Relaxed structures from a DFT study of (CH3)2NNH2 adsorbed on Ru(0001) precovered with 11.8 F per nm²

They can include metastable forms and reference structures, such as a clean host or a free molecule. Learned potentials proposed many of the starting structures, and made any amorphous part.

A slab (C2F12H8N2Ru64), relaxed in rev-vdW-DF2 with the first 32 atoms held:
88
Lattice="10.8425 0 0 -5.4212 9.3898 0 0 0 25" pbc="T T F"
Ru 0 1.565 6
Ru 2.711 1.565 6
Ru 5.421 1.565 6
Ru 8.132 1.565 6
Ru -1.355 3.912 6
Ru 1.355 3.912 6
Ru 4.066 3.912 6
Ru 6.777 3.912 6
Ru -2.711 6.26 6
Ru 0 6.26 6
Ru 2.711 6.26 6
Ru 5.421 6.26 6
Ru -4.066 8.607 6
Ru -1.355 8.607 6
Ru 1.355 8.607 6
Ru 4.066 8.607 6
Ru 1.355 0.783 8.138
Ru 4.066 0.783 8.138
Ru 6.777 0.783 8.138
Ru 9.487 0.783 8.138
Ru 0 3.13 8.138
Ru 2.711 3.13 8.138
Ru 5.421 3.13 8.138
Ru 8.132 3.13 8.138
Ru -1.355 5.477 8.138
Ru 1.355 5.477 8.138
Ru 4.066 5.477 8.138
Ru 6.777 5.477 8.138
Ru -2.711 7.825 8.138
Ru 0 7.825 8.138
Ru 2.711 7.825 8.138
Ru 5.421 7.825 8.138
Ru 2.712 6.246 10.25
Ru -0.009 1.568 10.289
Ru 2.723 1.57 10.279
Ru 5.418 1.568 10.271
Ru 8.142 1.564 10.275
Ru -1.355 3.904 10.27
Ru 1.352 3.923 10.272
Ru 4.077 3.906 10.262
Ru 6.779 3.924 10.316
Ru -2.708 6.268 10.265
Ru 0.003 6.251 10.26
Ru 5.425 6.269 10.259
Ru -4.064 8.606 10.273
Ru -1.37 8.622 10.277
Ru 1.36 8.609 10.251
Ru 4.068 8.618 10.274
Ru 6.785 0.696 12.313
Ru 1.366 0.824 12.327
Ru 0.029 3.184 12.335
Ru 2.693 3.18 12.312
Ru -1.366 5.465 12.309
Ru 4.085 5.474 12.295
Ru 6.776 5.635 12.321
Ru -2.723 7.822 12.342
Ru -0.018 7.815 12.259
Ru 2.694 7.768 12.283
Ru 5.398 7.851 12.321
Ru 4.099 0.841 12.401
Ru 9.468 0.815 12.44
Ru 5.347 3.045 12.362
Ru 8.212 3.044 12.357
Ru 1.353 5.54 12.364
F 6.758 3.993 13.704
F -1.795 8.834 13.943
F 4.767 1.991 14.037
F 8.825 2.011 14.042
F -4.014 7.026 13.953
F 4.638 8.899 14.01
F 1.417 0.831 14.213
F 2.665 3.247 14.205
F 0.102 3.332 14.229
F -1.722 5.342 14.206
F 4.423 5.496 14.234
F 6.813 0.463 14.251
H 0.142 8.008 14.332
N 2.574 7.356 14.384
N 1.502 6.378 14.601
H 3.466 6.914 14.674
H 2.385 8.239 14.893
C 0.322 7.154 15.019
H -0.549 6.502 15.098
H 2.77 4.92 15.489
C 1.836 5.44 15.705
H 1.022 4.708 15.762
H 0.529 7.656 15.982
H 1.911 6.015 16.643

A slab (C2F12H8N2Ru64), relaxed in rev-vdW-DF2 with the first 32 atoms held:
88
Lattice="10.8425 0 0 -5.4212 9.3898 0 0 0 25" pbc="T T F"
Ru 0 1.565 6
Ru 2.711 1.565 6
Ru 5.421 1.565 6
Ru 8.132 1.565 6
Ru -1.355 3.912 6
Ru 1.355 3.912 6
Ru 4.066 3.912 6
Ru 6.777 3.912 6
Ru -2.711 6.26 6
Ru 0 6.26 6
Ru 2.711 6.26 6
Ru 5.421 6.26 6
Ru -4.066 8.607 6
Ru -1.355 8.607 6
Ru 1.355 8.607 6
Ru 4.066 8.607 6
Ru 1.355 0.783 8.138
Ru 4.066 0.783 8.138
Ru 6.777 0.783 8.138
Ru 9.487 0.783 8.138
Ru 0 3.13 8.138
Ru 2.711 3.13 8.138
Ru 5.421 3.13 8.138
Ru 8.132 3.13 8.138
Ru -1.355 5.477 8.138
Ru 1.355 5.477 8.138
Ru 4.066 5.477 8.138
Ru 6.777 5.477 8.138
Ru -2.711 7.825 8.138
Ru 0 7.825 8.138
Ru 2.711 7.825 8.138
Ru 5.421 7.825 8.138
Ru 0.003 1.564 10.274
Ru 2.71 1.564 10.279
Ru 5.424 1.568 10.29
Ru 8.137 1.563 10.274
Ru -1.349 3.908 10.274
Ru 1.359 3.909 10.279
Ru 4.071 3.92 10.275
Ru 6.779 3.912 10.267
Ru 5.417 6.249 10.278
Ru -2.711 6.256 10.29
Ru 0.002 6.259 10.275
Ru 2.726 6.251 10.296
Ru -4.063 8.607 10.278
Ru -1.361 8.608 10.277
Ru 1.356 8.61 10.274
Ru 4.072 8.608 10.276
Ru 1.4 0.751 12.34
Ru 4.07 0.781 12.324
Ru 6.788 0.776 12.329
Ru 9.453 0.761 12.324
Ru 2.725 3.138 12.332
Ru 5.428 3.135 12.326
Ru 8.136 3.134 12.325
Ru 0.004 3.166 12.323
Ru -1.346 5.475 12.32
Ru 1.369 5.47 12.318
Ru 6.778 5.47 12.333
Ru -2.714 7.822 12.33
Ru -0.003 7.825 12.317
Ru 2.716 7.819 12.307
Ru 5.409 7.812 12.328
Ru 4.066 5.457 12.378
F 0.025 1.55 13.847
F 5.402 0.186 13.939
F -1.493 6.958 13.937
F 1.46 7.034 13.941
F 2.569 0.041 13.962
F 8.234 0.087 13.952
F 0.036 4.571 13.958
F 5.479 2.986 14.231
F 8.282 3.059 14.224
F 2.566 3.045 14.251
F 6.904 5.513 14.281
F 5.315 7.979 14.275
H 5.339 5.361 14.754
N 4.32 5.608 14.763
H 4.273 6.647 14.794
H 1.623 4.926 15.549
N 3.705 5.057 15.847
H 2.24 6.546 15.993
H 3.844 2.961 16.087
C 2.361 5.47 16.167
H 5.358 3.874 16.346
C 4.273 3.892 16.491
H 2.176 5.236 17.222
H 4.035 3.966 17.562

A slab (C2F12H8N2Ru64), relaxed in rev-vdW-DF2 with the first 32 atoms held:
88
Lattice="10.8425 0 0 -5.4212 9.3898 0 0 0 25" pbc="T T F"
Ru 0 1.565 6
Ru 2.711 1.565 6
Ru 5.421 1.565 6
Ru 8.132 1.565 6
Ru -1.355 3.912 6
Ru 1.355 3.912 6
Ru 4.066 3.912 6
Ru 6.777 3.912 6
Ru -2.711 6.26 6
Ru 0 6.26 6
Ru 2.711 6.26 6
Ru 5.421 6.26 6
Ru -4.066 8.607 6
Ru -1.355 8.607 6
Ru 1.355 8.607 6
Ru 4.066 8.607 6
Ru 1.355 0.783 8.138
Ru 4.066 0.783 8.138
Ru 6.777 0.783 8.138
Ru 9.487 0.783 8.138
Ru 0 3.13 8.138
Ru 2.711 3.13 8.138
Ru 5.421 3.13 8.138
Ru 8.132 3.13 8.138
Ru -1.355 5.477 8.138
Ru 1.355 5.477 8.138
Ru 4.066 5.477 8.138
Ru 6.777 5.477 8.138
Ru -2.711 7.825 8.138
Ru 0 7.825 8.138
Ru 2.711 7.825 8.138
Ru 5.421 7.825 8.138
Ru -0.005 1.562 10.273
Ru 2.729 1.566 10.276
Ru 5.421 1.568 10.271
Ru 8.137 1.568 10.272
Ru -1.356 3.91 10.259
Ru 1.351 3.929 10.265
Ru 4.072 3.913 10.268
Ru 6.772 3.927 10.308
Ru 0.019 6.25 10.285
Ru 2.695 6.236 10.262
Ru -2.718 6.271 10.263
Ru 5.418 6.272 10.264
Ru -4.071 8.609 10.268
Ru -1.369 8.62 10.275
Ru 1.353 8.603 10.258
Ru 4.06 8.617 10.283
Ru 6.813 0.72 12.319
Ru 1.367 0.836 12.318
Ru 8.209 3.073 12.34
Ru 0.014 3.189 12.279
Ru 2.718 3.175 12.305
Ru -1.4 5.497 12.297
Ru 4.083 5.475 12.313
Ru 6.76 5.616 12.319
Ru 2.676 7.75 12.288
Ru -0.015 7.839 12.278
Ru 5.416 7.845 12.339
Ru -2.717 7.852 12.321
Ru 4.104 0.818 12.396
Ru 9.499 0.853 12.384
Ru 5.361 3.058 12.362
Ru 1.314 5.519 12.616
F 6.792 3.962 13.737
F 6.726 7.056 13.942
F 4.804 1.951 14.03
F 9.173 2.232 14.009
F 0.437 4.191 14.028
F -1.817 8.816 13.973
F 4.632 8.958 13.983
F 1.381 0.917 14.21
F 2.716 3.235 14.208
F -1.786 5.515 14.202
F 7.005 0.598 14.268
F 4.414 5.52 14.25
N 2.638 7.474 14.401
H 0.225 8.136 14.39
N 1.581 6.519 14.685
H 3.537 7.049 14.69
H 2.457 8.395 14.847
H -0.487 6.619 15.117
C 0.383 7.282 15.082
H 2.789 4.968 15.51
C 1.959 5.612 15.808
H 1.085 4.999 16.047
H 0.554 7.764 16.061
H 2.232 6.241 16.671

A slab (C2F12H8N2Ru64), relaxed in rev-vdW-DF2 with the first 32 atoms held:
88
Lattice="10.8425 0 0 -5.4212 9.3898 0 0 0 25" pbc="T T F"
Ru 0 1.565 6
Ru 2.711 1.565 6
Ru 5.421 1.565 6
Ru 8.132 1.565 6
Ru -1.355 3.912 6
Ru 1.355 3.912 6
Ru 4.066 3.912 6
Ru 6.777 3.912 6
Ru -2.711 6.26 6
Ru 0 6.26 6
Ru 2.711 6.26 6
Ru 5.421 6.26 6
Ru -4.066 8.607 6
Ru -1.355 8.607 6
Ru 1.355 8.607 6
Ru 4.066 8.607 6
Ru 1.355 0.783 8.138
Ru 4.066 0.783 8.138
Ru 6.777 0.783 8.138
Ru 9.487 0.783 8.138
Ru 0 3.13 8.138
Ru 2.711 3.13 8.138
Ru 5.421 3.13 8.138
Ru 8.132 3.13 8.138
Ru -1.355 5.477 8.138
Ru 1.355 5.477 8.138
Ru 4.066 5.477 8.138
Ru 6.777 5.477 8.138
Ru -2.711 7.825 8.138
Ru 0 7.825 8.138
Ru 2.711 7.825 8.138
Ru 5.421 7.825 8.138
Ru 6.801 3.916 10.247
Ru 4.076 8.619 10.246
Ru 0.015 1.574 10.3
Ru 2.716 1.588 10.27
Ru 5.455 1.563 10.252
Ru 8.161 1.573 10.296
Ru -1.347 3.913 10.288
Ru 1.359 3.929 10.301
Ru 4.077 3.919 10.254
Ru 2.725 6.249 10.265
Ru -2.699 6.262 10.297
Ru 0.013 6.256 10.295
Ru 5.447 6.274 10.284
Ru -4.059 8.617 10.284
Ru -1.367 8.612 10.26
Ru 1.374 8.617 10.256
Ru 4.135 0.772 12.277
Ru 6.835 0.763 12.324
Ru 5.397 3.097 12.274
Ru 0.034 3.188 12.339
Ru 2.768 3.156 12.322
Ru 4.109 5.457 12.291
Ru 2.709 7.766 12.313
Ru -2.689 7.863 12.349
Ru -0.003 7.896 12.277
Ru 9.543 0.702 12.381
Ru 1.448 0.784 12.364
Ru 8.072 3.191 12.381
Ru 6.809 5.38 12.368
Ru -1.272 5.486 12.4
Ru 1.397 5.554 12.384
Ru 5.361 7.908 12.361
F 6.39 6.843 13.836
F 9.181 2.153 13.861
F 1.328 2.342 13.919
F 4.214 2.681 13.979
F -0.517 4.441 14.045
F -1.904 6.686 13.963
F -0.675 9.085 13.976
F -3.292 9.175 14.011
F 7.325 4.219 14.059
F 4.728 8.992 14.091
F 4.434 5.407 14.215
F 7.069 0.689 14.251
N 2.611 7.274 14.428
N 1.613 6.202 14.65
H 3.538 6.917 14.72
H 2.853 4.457 14.972
H 0.171 7.748 15.004
H 2.353 8.127 14.954
C 2.108 5.06 15.486
H -0.308 6.108 15.527
C 0.519 6.816 15.453
H 1.224 4.452 15.703
H 2.535 5.453 16.423
H 0.922 7.029 16.458

A slab (C2F12H8N2Ru64), relaxed in rev-vdW-DF2 with the first 32 atoms held:
88
Lattice="10.8425 0 0 -5.4212 9.3898 0 0 0 25" pbc="T T F"
Ru 0 1.565 6
Ru 2.711 1.565 6
Ru 5.421 1.565 6
Ru 8.132 1.565 6
Ru -1.355 3.912 6
Ru 1.355 3.912 6
Ru 4.066 3.912 6
Ru 6.777 3.912 6
Ru -2.711 6.26 6
Ru 0 6.26 6
Ru 2.711 6.26 6
Ru 5.421 6.26 6
Ru -4.066 8.607 6
Ru -1.355 8.607 6
Ru 1.355 8.607 6
Ru 4.066 8.607 6
Ru 1.355 0.783 8.138
Ru 4.066 0.783 8.138
Ru 6.777 0.783 8.138
Ru 9.487 0.783 8.138
Ru 0 3.13 8.138
Ru 2.711 3.13 8.138
Ru 5.421 3.13 8.138
Ru 8.132 3.13 8.138
Ru -1.355 5.477 8.138
Ru 1.355 5.477 8.138
Ru 4.066 5.477 8.138
Ru 6.777 5.477 8.138
Ru -2.711 7.825 8.138
Ru 0 7.825 8.138
Ru 2.711 7.825 8.138
Ru 5.421 7.825 8.138
Ru 0.008 1.564 10.293
Ru 2.705 1.569 10.273
Ru 5.423 1.575 10.281
Ru 8.139 1.572 10.276
Ru -1.349 3.907 10.292
Ru 1.355 3.911 10.289
Ru 4.066 3.91 10.284
Ru 6.784 3.911 10.278
Ru 0.004 6.242 10.279
Ru -2.705 6.255 10.279
Ru 2.717 6.253 10.279
Ru 5.425 6.261 10.276
Ru -4.075 8.604 10.285
Ru -1.361 8.604 10.276
Ru 1.361 8.605 10.274
Ru 4.073 8.606 10.283
Ru 1.38 0.738 12.343
Ru 4.082 0.783 12.301
Ru 6.782 0.759 12.307
Ru 9.475 0.764 12.324
Ru 0.012 3.124 12.322
Ru 2.731 3.109 12.338
Ru -1.356 5.507 12.346
Ru 1.373 5.509 12.35
Ru 4.08 5.467 12.327
Ru 6.79 5.484 12.324
Ru -2.712 7.832 12.335
Ru -0.009 7.838 12.288
Ru 2.707 7.797 12.322
Ru 5.45 3.123 12.352
Ru 8.096 3.117 12.361
Ru 5.403 7.821 12.362
F 8.199 0.003 13.944
F 1.381 2.341 13.944
F 9.456 2.367 13.927
F 4.056 2.52 13.939
F 0.016 4.728 13.917
F -0.046 9.364 13.927
F 6.773 2.782 14.002
F 1.721 6.844 13.998
F -1.595 6.902 13.968
F -3.122 9.144 14.075
F 4.079 5.348 14.272
F 6.881 5.489 14.26
N 5.502 7.698 14.631
H -4.352 7.993 14.746
H 5.4 6.672 14.766
H 0.28 0.83 15.172
N 4.691 8.406 15.491
H 3.282 6.864 15.642
C 10.603 0.285 15.97
C 3.686 7.687 16.241
H 9.749 0.886 16.304
H 2.873 8.382 16.486
H 0.469 0.146 16.811
H 4.117 7.28 17.177
